Computed values

At the r2SCAN+U level, Cr$_4$Mo$_2$O$_9$ in P$\bar{3}$c1, #165 shows a calculated lowest direct bandgap of 2.79 eV. According to G0W0 with spin-orbit coupling, Pb8Cr7OsO32 in P1 has a calculated E$_g$ of 1.4 eV. At the DFT (r2SCAN) level, Hf$_2$ZrSi$_2$ in P4/mbm, #127 shows an average energy of a set of vacancies of 2.91 eV. According to DFT (r2SCAN), Ba2SrH6 in P-62m has a bulk elastic modulus of 35 GPa. At the r2SCAN+rVV10 level, CuAl5S8 in P4332 (no spin) shows a volumetric mass density of 3.06 g cm⁻³ and a cohesive energy per atom of 4.51 eV atom⁻¹. When Cu0.5Al2.5S4 (alloy, spinel, Fd-3m) is measured, the density is 3.06 g/cm³ (X-ray density). According to DFT (r2SCAN), BaZr$_2$N$_3$ in P$\bar{3}$m1, #164 has a bulk elastic modulus of 167 GPa. At the r2SCAN+rVV10 level, HfZr2N3 in I4/mmm shows a bulk elastic modulus of 272 GPa. At the DFT (r2SCAN) level, Ba4IrO6 in R-3c shows an area-weighted mean surface energy from the Wulff construction of 0.78 J m⁻², a percentage of total facet area from the dominant form in the equilibrium morphology of 39 %, an equilibrium morphology flatness of 1, an equilibrium crystal shape (ECS) elongation of 1.34, an equilibrium morphology sphericity of 0.93 and a nanoparticle formation energy (size 5 nm) of -2.274 eV atom⁻¹.